Computed values

Crystal	Symmetry	Functional	Result
HfZrO4	P-4m2	DFT (r2SCAN)	cell volume per atom 11.2 Å^3/atom
SrHfZrSnO6	R3	r2SCAN+rVV10	formation enthalpy -3.18 eV atom⁻¹
Pd8Pt11Zn5	P4/mmm	DFT (r2SCAN)	cell volume per atom 14.7 Å^3/atom
LiIn4F5	I4/m	r2SCAN, of the electrons alone, at long wavelengths	refr. index 2.577; birefringence 0.287